Calculated properties

Formula & Space group & Case & Method & Remark & Result & experiment \\
\hline
tetragonal NiMo₄Ti₅ & P4/mmm & - & DFT (LDA) & - & density of states within about 0.2 eV of the Fermi level 1.291 states/eV per atom & - \\
rhombohedral Sb₂S₂Se & R3̄m & - & r2SCAN+D3(BJ) & - & shear modulus (Hill average) 22.49 GPa; Young's modulus (Hill average) 56.05 GPa; elastic constant C11 95.47 GPa; elastic constant C12 31.55 GPa; elastic constant C13 18.84 GPa & - \\
high-temperature BaSiO₃ & - & -1.2% biaxial strain in the (001) plane & DFT-HSE06 & - & onset of strong absorption (10 per μm) 7.591 eV; reflectance at 589 nm 6.338 %; refractive index at 589 nm 1.673; extinction coefficient at 589 nm 0.000; refractive index at 193 nm 1.886; extinction coefficient at 193 nm 0.000 & unstrained BaSiO3 (P212121): refractive index = 1.67 \\
tetragonal InLi₃ & I4/mmm & on the lattice of Pd3In & HSE12s & - & elastic constant C44 43.03 GPa & - \\
tetragonal AlMn & P4/mmm & - & WC & - & net magnetic moment 1.12 μB per atom & - \\
PbMg2Se2Te & Immm & +2.25% uniaxial strain along [001] & DFT-HSE06 & - & lattice constant a 4.032 Å; lattice constant b 6.097 Å; lattice constant c 12.69 Å; density 5.761 g/cm³; mean distance to the nearest neighbour 2.793 Å; shortest distance from Mg to its first shell of neighbours 2.667 Å & - \\
HfZrTi2Se2Te6 & Pm & - & PBEsol+DMFT & - & calculated band gap 0.00 eV & - \\
tetragonal TaCs₂OCl₅ & I4mm & - & MACE-MPA-0 (machine-learned potential) & - & lowest optical phonon at the zone centre (negative if imaginary) -35.26 cm⁻¹ & - \\
orthorhombic Pb₃GeS₂Se₂ & Cmmm & - & rSCAN & - & median energy of the optical transitions 2.731 eV & - \\
AgBC4N4 & P-43m & - & r2SCAN+D4 & - & mean electron effective mass 2.57 electron masses & - \\
orthorhombic MoTa₅ & Cmmm & at 4 GPa & DFT (LDA) & - & density of states within about 0.2 eV of the Fermi level 1.117 states/eV per atom & - \\
rhombohedral AgMnF₆ & R3̄ & on the lattice of ReAgF6 & DFT-r2SCAN & - & mean distance to the nearest neighbour 1.879 Å; mean distance from the Mn site to its 6 nearest neighbours 1.828 Å & - \\
tetragonal RhMn₄Ta₅ & P4/mmm & - & MACE-MPA-0 (machine-learned potential) & - & elastic constant C44 94.87 GPa; Poisson's ratio (Hill average) 0.340; longitudinal speed of sound in a polycrystal 4.971 km/s; transverse speed of sound in a polycrystal 2.445 km/s; elastic Debye temperature 333.8 K & - \\
LaPtAuPb2 & P4/nmm & - & DFT-r2SCAN & - & volume 25.4 Å³ per atom & - \\
trigonal LuBaP₂O₈ & P3̄m1 & at 2 GPa & DFT-r2SCAN & - & density of states within about 0.4 eV of the Fermi level 0.766 states/eV per atom & - \\
tetragonal Pd₆AlTe & P4/mmm & on the lattice of ScPd6Te & PET-OMat-S (machine-learned potential) & - & bulk modulus 123 GPa & - \\
tetragonal ScCs₂Br₅ & P4/mmm & on the lattice of Cs2ScCl5 & DFT-HSE06 & - & mean distance to the nearest neighbour 2.871 Å; mean distance from the Br site to its first shell of neighbours 2.596 Å & - \\
monoclinic Cu₂Ni₂CoRh & Cm & - & HISS & - & net magnetic moment 0.78 μB per atom & - \\
K2TeBr4I2 & C2/m & -1% biaxial strain in the (010) plane & HSEsol & - & calculated band gap 2.48 eV & - \\
trigonal Pt₂HfSe₅Te & P3m1 & - & r2SCAN+rVV10 & - & volume 23.4 Å³ per atom & - \\
trigonal Mg₂SiO₄ & P3̄m1 & -1.6% biaxial strain in the (0001) plane & MS2 & - & hole mass (harmonic mean over directions) 3.400 m_e; energy relative to the unstrained cell 4.613 meV/atom; mean in-plane stress, positive in tension -4.233 GPa & - \\
WRh3 & P63/mmc & - & WC & doubtful: it includes the strain energy of another functional's geometry & formation energy -0.30 eV per atom & - \\
NaAgGa2Se4 & I-42m & - & DFT (LDA) & - & mean electron effective mass 0.08 electron masses & - \\
monoclinic Ga₄P₃F₃ & Cm & - & DFT-r2SCAN & - & density 4.184 g/cm³; mean distance to the nearest neighbour 2.085 Å; lattice constant a 12.95 Å; lattice constant b 3.934 Å; lattice constant c 6.682 Å; β of the conventional cell 91.87 ° & - \\